DFT results

[r2SCAN] wurtzite BeO in P63mc, La on Be's site (remark: may be far off, from a poor partition): QTAIM charge of the La atom with the defect in the +1 charge state = 2.01 e
[r2SCAN] triclinic HZO in P-1, no. 2, Hf-site La, an ordered alloy: QTAIM charge of the La atom with the defect in the +1 charge state = 2.13 e, QTAIM charge of the La atom with the defect in the -1 charge state = 2.13 e
[r2SCAN+rVV10] h-BN in P63/mmc, La on B's site (remark: this charge state isn't settled): QTAIM charge of the La atom with the defect in the +2 charge state = 2.02 e, QTAIM charge of the La atom with the defect in the -2 charge state = 1.50 e
[r2SCAN+rVV10] LaF3(0001), top La atom (originally bonded to 9 F) carrying 3 Br (the surface has 3 F fewer), 1.33 nm² cell: Bader charge q of the lanthanum atom = 2.30 e, total Bader charge of the ligands = -2.11 e, outward atomic displacement of La = 0.01 Å, shortest La–surface bond length = 2.41 Å, number of remaining La–surface bonds = 7
[r2SCAN+rVV10] 3R-molybdenum(IV) sulfide, Mo-site La (remark: this charge state isn't settled): QTAIM charge of the La atom with the defect in the -1 charge state = 1.57 e
[r2SCAN] 4H-silicon carbide, C-site La, on the 2b site with 4 Si neighbours at a mean 1.88 Å (remark: this charge state isn't settled): QTAIM charge of the La atom with the defect in the +5 charge state = 1.56 e, QTAIM charge of the La atom with the defect in the +3 charge state = 1.21 e, QTAIM charge of the La atom with the defect in the +2 charge state = 1.34 e, QTAIM charge of the La atom with the defect in the +1 charge state = 1.32 e
[r2SCAN] ZnInGaO4 in R3m, La on Ga's site: QTAIM charge of the La atom with the defect in the 0 charge state = 2.07 e
[HSE06] La substituting for Mo in an amorphous Al2O3 capacitor with Mo(110) electrodes and 6.2 additional O atoms per nm², in the electrode's outer plane at interface 1, at a site bonded to 6 Mo + 3 O, 8.9×10¹³ per cm² (remark: one site in one model): charge state of the La atom by Bader charge partitioning = 1.54 e